Relaxed structures from a DFT study of interstitial S at the 1/2⟨110⟩ edge dislocation in Pd (Fm-3m)

They can include metastable forms and reference structures, such as a clean host or a free molecule. Learned potentials proposed many of the starting structures, and made any amorphous part.

The defect in the perfect supercell (Pd288S), relaxed in PBEsol with the first 44 atoms held:
289
Lattice="21.9351 0 0 10.9675 20.1486 0 0 0 9.4982" pbc="T T T"
Pd 8.226 6.716 0
Pd 10.968 6.716 0
Pd 19.193 13.432 0
Pd 21.935 13.432 0
Pd 9.597 2.239 0.792
Pd 6.855 8.955 0.792
Pd 9.597 8.955 0.792
Pd 12.339 8.955 0.792
Pd 20.564 15.671 0.792
Pd 9.597 0 2.375
Pd 9.597 6.716 2.375
Pd 17.822 13.432 2.375
Pd 20.564 13.432 2.375
Pd 23.306 13.432 2.375
Pd 8.226 8.955 3.166
Pd 10.968 8.955 3.166
Pd 19.193 15.671 3.166
Pd 21.935 15.671 3.166
Pd 9.597 4.478 3.958
Pd 15.08 11.194 3.958
Pd 26.048 11.194 3.958
Pd 20.564 17.91 3.958
Pd 8.226 6.716 4.749
Pd 10.968 6.716 4.749
Pd 19.193 13.432 4.749
Pd 21.935 13.432 4.749
Pd 9.597 2.239 5.541
Pd 6.855 8.955 5.541
Pd 9.597 8.955 5.541
Pd 12.339 8.955 5.541
Pd 20.564 15.671 5.541
Pd 9.597 0 7.124
Pd 9.597 6.716 7.124
Pd 17.822 13.432 7.124
Pd 20.564 13.432 7.124
Pd 23.306 13.432 7.124
Pd 8.226 8.955 7.915
Pd 10.968 8.955 7.915
Pd 19.193 15.671 7.915
Pd 21.935 15.671 7.915
Pd 9.597 4.478 8.707
Pd 15.08 11.194 8.707
Pd 26.048 11.194 8.707
Pd 20.564 17.91 8.707
Pd 5.488 6.719 0.003
Pd 13.706 6.719 0.004
Pd 8.224 13.414 0.014
Pd 10.969 13.414 0.014
Pd 13.715 13.421 0.003
Pd 27.414 13.422 0.003
Pd 13.75 20.141 0.005
Pd 27.378 20.141 0.006
Pd 1.424 2.239 0.755
Pd 4.145 2.24 0.788
Pd 6.87 2.24 0.792
Pd 12.324 2.24 0.792
Pd 15.049 2.24 0.788
Pd 17.771 2.24 0.756
Pd 20.565 2.251 0.751
Pd 15.08 8.956 0.79
Pd 17.821 8.966 0.78
Pd 20.565 8.972 0.775
Pd 23.308 8.965 0.78
Pd 26.049 8.955 0.79
Pd 9.597 15.641 0.814
Pd 12.355 15.64 0.8
Pd 28.773 15.641 0.8
Pd 15.092 15.662 0.788
Pd 17.828 15.667 0.789
Pd 23.3 15.667 0.789
Pd 26.036 15.662 0.788
Pd 19.192 4.529 1.533
Pd 21.939 4.528 1.532
Pd 2.749 4.481 1.581
Pd 5.493 4.48 1.586
Pd 8.23 4.48 1.585
Pd 10.965 4.48 1.585
Pd 13.702 4.48 1.587
Pd 16.446 4.481 1.581
Pd 8.225 11.184 1.589
Pd 10.969 11.183 1.589
Pd 13.711 11.187 1.586
Pd 16.452 11.195 1.579
Pd 19.193 11.201 1.576
Pd 21.936 11.201 1.576
Pd 24.677 11.195 1.579
Pd 27.417 11.187 1.585
Pd 11.003 17.846 1.587
Pd 30.125 17.847 1.588
Pd 13.737 17.889 1.581
Pd 16.468 17.902 1.577
Pd 19.198 17.906 1.58
Pd 21.929 17.906 1.581
Pd 24.66 17.902 1.578
Pd 27.39 17.89 1.582
Pd 31.534 20.013 2.218
Pd 20.565 6.75 2.349
Pd 4.115 6.719 2.373
Pd 6.857 6.718 2.376
Pd 12.337 6.718 2.376
Pd 15.079 6.719 2.374
Pd 17.82 6.738 2.36
Pd 23.31 6.738 2.36
Pd 9.597 13.409 2.388
Pd 12.343 13.412 2.383
Pd 15.085 13.423 2.374
Pd 26.043 13.424 2.374
Pd 28.786 13.412 2.383
Pd 12.391 20.125 2.36
Pd 15.117 20.14 2.371
Pd 17.84 20.144 2.37
Pd 23.289 20.145 2.371
Pd 26.012 20.141 2.371
Pd 28.738 20.126 2.361
Pd 19.044 2.361 3.081
Pd 22.085 2.361 3.08
Pd 2.813 2.24 3.164
Pd 5.518 2.24 3.167
Pd 8.235 2.239 3.167
Pd 10.959 2.24 3.167
Pd 13.676 2.24 3.168
Pd 16.381 2.241 3.166
Pd 5.484 8.954 3.166
Pd 13.71 8.953 3.166
Pd 16.45 8.964 3.16
Pd 19.192 8.975 3.152
Pd 21.937 8.975 3.152
Pd 24.679 8.964 3.16
Pd 10.973 15.633 3.182
Pd 13.724 15.644 3.165
Pd 27.404 15.645 3.165
Pd 30.155 15.633 3.182
Pd 16.458 15.666 3.164
Pd 24.67 15.666 3.164
Pd 20.564 4.543 3.937
S 20.565 1.119 3.956
Pd 4.134 4.488 3.959
Pd 6.864 4.481 3.96
Pd 12.33 4.481 3.96
Pd 15.06 4.488 3.96
Pd 17.787 4.535 3.961
Pd 23.342 4.535 3.96
Pd 6.853 11.185 3.963
Pd 9.597 11.182 3.964
Pd 12.341 11.185 3.963
Pd 17.82 11.202 3.952
Pd 20.564 11.205 3.951
Pd 23.308 11.202 3.953
Pd 31.532 17.845 3.975
Pd 12.374 17.852 3.952
Pd 15.101 17.899 3.954
Pd 17.832 17.906 3.954
Pd 23.297 17.906 3.955
Pd 26.027 17.899 3.955
Pd 28.754 17.853 3.952
Pd 5.518 -0.001 4.747
Pd 8.235 -0.001 4.748
Pd 10.959 0 4.749
Pd 13.676 -0.001 4.747
Pd 16.381 -0.002 4.748
Pd 16.437 6.743 4.749
Pd 24.692 6.743 4.749
Pd 19.188 6.755 4.732
Pd 21.942 6.755 4.732
Pd 16.451 13.434 4.75
Pd 24.677 13.434 4.75
Pd 13.78 20.146 4.747
Pd 5.491 6.721 4.751
Pd 13.703 6.722 4.751
Pd 8.224 13.412 4.762
Pd 10.969 13.412 4.762
Pd 13.711 13.424 4.755
Pd 27.417 13.423 4.755
Pd 11.118 20.026 4.831
Pd 30.011 20.027 4.832
Pd 4.149 2.247 5.542
Pd 6.873 2.242 5.544
Pd 12.322 2.243 5.545
Pd 15.044 2.247 5.543
Pd 15.076 8.964 5.542
Pd 17.818 8.975 5.531
Pd 20.564 8.979 5.526
Pd 23.31 8.975 5.532
Pd 26.053 8.964 5.541
Pd 15.082 15.669 5.541
Pd 17.824 15.669 5.54
Pd 23.304 15.669 5.54
Pd 26.046 15.668 5.541
Pd 1.423 2.262 5.551
Pd 17.77 2.262 5.553
Pd 9.596 15.638 5.565
Pd 12.341 15.65 5.554
Pd 28.787 15.65 5.554
Pd 20.563 2.375 5.693
Pd 2.771 4.498 6.331
Pd 5.501 4.485 6.337
Pd 8.232 4.481 6.335
Pd 10.963 4.481 6.335
Pd 13.694 4.485 6.337
Pd 16.424 4.498 6.332
Pd 19.158 4.542 6.325
Pd 21.971 4.54 6.325
Pd 8.225 11.186 6.339
Pd 10.968 11.186 6.339
Pd 13.709 11.193 6.336
Pd 16.45 11.201 6.33
Pd 19.192 11.204 6.326
Pd 21.936 11.204 6.327
Pd 24.679 11.201 6.33
Pd 27.419 11.193 6.336
Pd 13.716 17.906 6.332
Pd 16.459 17.907 6.328
Pd 19.197 17.907 6.33
Pd 21.931 17.907 6.33
Pd 24.668 17.907 6.328
Pd 27.412 17.906 6.333
Pd 10.969 17.859 6.38
Pd 30.158 17.859 6.38
Pd 4.145 -0.001 7.125
Pd 6.87 -0.001 7.122
Pd 12.324 -0.001 7.122
Pd 15.048 -0.001 7.125
Pd 4.125 6.726 7.126
Pd 6.861 6.72 7.126
Pd 12.334 6.72 7.126
Pd 15.069 6.726 7.127
Pd 17.806 6.747 7.114
Pd 20.565 6.746 7.1
Pd 23.323 6.747 7.114
Pd 9.596 13.415 7.139
Pd 12.339 13.422 7.135
Pd 15.081 13.432 7.125
Pd 26.047 13.432 7.125
Pd 28.788 13.422 7.135
Pd 1.423 -0.001 7.157
Pd 17.77 0 7.157
Pd 31.531 20.137 7.161
Pd 2.784 2.247 7.907
Pd 5.508 2.243 7.917
Pd 8.234 2.241 7.917
Pd 10.961 2.241 7.917
Pd 13.686 2.242 7.917
Pd 16.411 2.247 7.907
Pd 19.153 2.248 7.937
Pd 21.976 2.248 7.936
Pd 5.487 8.957 7.917
Pd 13.706 8.957 7.917
Pd 16.446 8.966 7.912
Pd 19.192 8.974 7.9
Pd 21.937 8.974 7.901
Pd 24.682 8.966 7.912
Pd 10.968 15.646 7.946
Pd 30.16 15.647 7.945
Pd 13.714 15.664 7.918
Pd 16.455 15.668 7.911
Pd 24.673 15.669 7.911
Pd 27.414 15.664 7.919
Pd 4.129 4.484 8.71
Pd 6.863 4.481 8.711
Pd 12.332 4.481 8.711
Pd 15.067 4.484 8.711
Pd 17.805 4.495 8.691
Pd 20.566 4.491 8.665
Pd 23.326 4.494 8.691
Pd 6.854 11.188 8.711
Pd 9.597 11.185 8.713
Pd 12.339 11.188 8.712
Pd 17.822 11.2 8.702
Pd 20.564 11.202 8.7
Pd 23.307 11.2 8.702
Pd 12.357 17.893 8.72
Pd 15.095 17.903 8.701
Pd 17.83 17.906 8.702
Pd 23.298 17.906 8.702
Pd 26.032 17.903 8.702
Pd 28.77 17.893 8.72
Pd 31.531 17.896 8.745
Pd 8.233 -0.002 9.496
Pd 10.96 -0.002 9.497
Pd 16.447 6.724 9.494
Pd 19.193 6.742 9.466
Pd 21.936 6.741 9.467
Pd 24.682 6.723 9.494
Pd 16.455 13.431 9.496
Pd 24.674 13.431 9.497
Pd 11.008 20.14 9.473
Pd 16.475 20.145 9.495
Pd 24.653 20.145 9.495
Pd 30.12 20.14 9.473
